PBE+D3 gives monoclinic ordered In0.25Ga0.5Al0.25Sb0.75As0.25 [Cm] (remark: doubtful: it includes the strain energy of another functional's geometry) an energy of mixing from InGa2AlSb4 and InGa2AlAs4 in the Cm structure of 26.48 meV/atom.